Computed values

Neutral antisite Se on the S sublattice (Se_S) (site 2 of 2) in a sheet of Sb2SSeTe (20-atom supercell, referenced to the pure elements) was studied in PET-MAD-S 1.6 (machine-learned potential), where its energy of formation equals 0.02 eV.

CaIrGa3 (I4mm) was studied in r²SCAN+SOC, where its density of states N(E) averaged over approximately E_F ± 0.2 eV equals 0.448 states/eV per atom.

Ba3SrIn4P4 (I4mm) was studied in PBEsol, where its polycrystalline longitudinal elastic wave velocity v_l equals 3.581 km/s, its polycrystalline shear wave velocity equals 2.037 km/s and its Θ_D (elastic) equals 215.3 K.

Within WC, Au substituting for Mg in NaMgIrH6 (F-43m) (1 in 4) is found to have a total spin moment per cell of 1 μB and a highest spin moment of any atom of 0.272 μB.

A neutral As vacancy (V_As) (next to 3 Ga and 1 In) in InGa3N2As2 (P3m1) (supercell of 32 atoms) was studied in r²SCAN, where its average outward relaxation of the first-neighbor shell around the defect equals -0.411 Å and its greatest distance moved by any host atom equals 1.288 Å.

Within PBEsol, a neutral Mg vacancy (V_Mg) in Mg2Pt5Au (Pbam) (supercell of 32 atoms) is found to have a density of states N(E) averaged over approximately E_F ± 0.4 eV of 0.789 states/eV per atom.

YIn7P8 (P4/mmm) (distant dopant pair) was studied in MS0, where its density of states N(E) averaged over approximately E_F ± 0.4 eV equals 0.425 states/eV per atom.

Within r²SCAN, a neutral Yb vacancy (V_Yb) in YbRu2Ge2 (I4/mmm) (supercell of 25 atoms) is found to have an average outward relaxation of the first-neighbor shell around the defect of 0.001 Å and a greatest distance moved by any host atom of 0.030 Å.

Within PET-MAD-S 1.6 (machine-learned potential), In2BiSe (C2/m) is found to have a bulk modulus K of 57 GPa.

Within HSE06, Sr2In3GaO8 (R-3m) is found to have a theoretical density of 5.917 g/cm³, an average nearest-neighbour interatomic distance of 2.134 Å, a cell parameter a of 6.654 Å, a c lattice constant of 15.75 Å, a mean nearest-neighbour (NN) distance of indium for a coordination number of 6 of 2.199 Å and a mean nearest-neighbour (NN) distance of gallium for a coordination number of 6 of 2.058 Å.

MgScCu4 (F-43m) was studied in HSE06, where its density of states N(E) averaged over approximately E_F ± 0.4 eV equals 0.366 states/eV per atom.

Within DD-RSH-CAM, Zr at the Hf position (Zr_Hf) (site 1 of 3) in Hf3SnO8 (P2) (1 in every 6 substituted) is found to have a calculated largest energy gap near the Fermi level of 6.893 eV and a calculated HOMO-LUMO gap of 6.893 eV.

Within r²SCAN, As at the Se position (As_Se) (site 2 of 2) in a sheet of ordered PtS0.5Se1.5 (1 in every 12 substituted) is found to have a calculated largest energy gap near the Fermi level of 1.302 eV and a calculated HOMO-LUMO gap of 0.000 eV.

Within MACE-MPA-0 (machine-learned potential), Nb4W2Si3Ge (Amm2) is found to have a polycrystalline shear wave velocity of 3.320 km/s and a Θ_D (elastic) of 444.0 K.

Within PBEsol, a neutral C vacancy (V_C) in Ti6C2NO3 (C2/m) (36-atom supercell, referenced to the pure elements) is found to have an energy of formation of 2.42 eV.

Within HSE06, a (110)-oriented surface of ZrCu2Zn (Fm-3m) (slab thickness = 8.7 Å) is found to have a calculated band gap of 0.00 eV.

Within r²SCAN, a neutral interstitial N atom (N_i) in Mg2TaPd9 (P4/mmm) (supercell of 24 atoms) is found to have a density of states N(E) averaged over approximately E_F ± 0.4 eV of 0.528 states/eV per atom.

A (110)-oriented surface of Hf4NbC2N3 (I4mm) (slab thickness = 9.0 Å) was studied in HSE06, where its density of states N(E) averaged over approximately E_F ± 0.2 eV equals 0.218 states/eV per atom.

A (100)-oriented surface of Cu2In2Sb (C2/m) (slab thickness = 12.8 Å) was studied in PBEsol, where its vacuum work function equals 4.12 eV.

Mg2AgAuO4 (Cmmm) was studied in SevenNet-0 (machine-learned potential), where its E_form equals -1.34 eV per atom.

Within r²SCAN+rVV10, Ti5Ni5Ge6 (Pm) is found to have a density of states N(E) averaged over approximately E_F ± 0.4 eV of 0.636 states/eV per atom.

Within PBEsol+D3(BJ), the (100) surface of SrGaBi (Pnma) (12.5 Å film) is found to have a density of states N(E) averaged over approximately E_F ± 0.2 eV of 0.355 states/eV per atom.

Eu at the Ba position (Eu_Ba) (site 2 of 2) in Ba3Hf2BiO9 (P-3) (1 in every 9 substituted) was studied in PBEsol (remark: doubtful: the average over energy may be far from the value at the Fermi level itself, and can even change the other way), where its density of states N(E) averaged over approximately E_F ± 0.4 eV equals 0.339 states/eV per atom.

A neutral Mn vacancy (V_Mn) in Mn2Al5 (R-3m) (supercell of 28 atoms) was studied in PBEsol, where its average outward relaxation of the first-neighbor shell around the defect equals -0.029 Å and its greatest distance moved by any host atom equals 0.339 Å.

Within OFR2, a (11-20) film of SrAu2Ga2Sn (about 9 Å thick) is found to have a density of states N(E) averaged over approximately E_F ± 0.2 eV of 0.432 states/eV per atom.

La2AsTe (P4/mmm) was studied in HSE06, where its density of states N(E) averaged over approximately E_F ± 0.2 eV equals 0.323 states/eV per atom and its average Fermi velocity equals 8.211 10⁵ m/s.

Within r²SCAN, the (110) surface of Y2CuGa (P4/mmm) (7.3 Å film) is found to have a density of states N(E) averaged over approximately E_F ± 0.2 eV of 0.677 states/eV per atom.

Mg at the Cu position (Mg_Cu) in L12 AuCu3 (dopant: Mg, 16.7%) was studied in r²SCAN+D3(BJ), where its density of states N(E) averaged over approximately E_F ± 0.4 eV equals 0.288 states/eV per atom.

Within optB86b-vdW, Au5Sn (R32) is found to have a density of states N(E) averaged over approximately E_F ± 0.4 eV of 0.284 states/eV per atom.

Within PBEsol, a neutral F vacancy (V_F) (site 4 of 6) in CsSnGaF6 (P1) (supercell of 27 atoms) is found to have an average outward relaxation of the first-neighbor shell around the defect of -0.105 Å and a greatest distance moved by any host atom of 0.666 Å.

Within M11, P at the S position (P_S) (site 1 of 5) in Sn3PtS5Se3 (Pm) (1 in every 10 substituted) (remark: doubtful: the moment doesn't fit the electron count, so bands are partly filled on this k-mesh) is found to have a calculated largest energy gap near the Fermi level of 0.714 eV, a calculated HOMO-LUMO gap of 0.000 eV, a total spin moment per cell of 0.750 μB and a highest spin moment of any atom of 0.277 μB.

Within r²SCAN+rVV10, the (100) surface of LaCuNiGe2 (P4/nmm) (8.4 Å film) is found to have a density of states N(E) averaged over approximately E_F ± 0.2 eV of 0.581 states/eV per atom.